Calculations on an O atom (bonded to 2 Ga and 1 Zn; 3.73 Å from the defect) at an O vacancy holding one H (charge +1; as H on metal; the missing O was bonded to 2 Ga and 1 Zn; nearest metals Ga at 2.1 Å, Zn at 2.4 Å, Ga at 2.5 Å, Ga at 2.6 Å and Zn at 3.2 Å) in amorphous ternary oxide containing gallium and zinc in a mole ratio of 2 to 1 with LAK on r²SCAN geometries (remark: such values missed their lab check; a learned potential made the glass) yield a ¹⁷O QCC (C_Q) of 3.47 MHz. With r²SCAN+rVV10 + harmonic transition-state theory on rescaled rev-vdW-DF2 geometries and vibrations, we obtain for outward S diffusion at Si-terminated C54 TiSi2(111) (a < b < c setting, S coverage 1.5 nm⁻², outward, lowest-energy site ≤ 2.15 Å deep → lowest-energy surface site) (remark: not checked against measurements; the clean surface is partly reconstructed; a host atom moved far off its site; metastable, as a structure with a displaced host atom lies lower; the saddle leads to a state with a displaced host atom) a base-10 logarithm of the rate constant in s⁻¹ at 200 °C of 8.8, a base-10 logarithm of the rate constant in s⁻¹ at 300 °C of 9.5 and a base-10 logarithm of the rate constant in s⁻¹ at 400 °C of 10.0.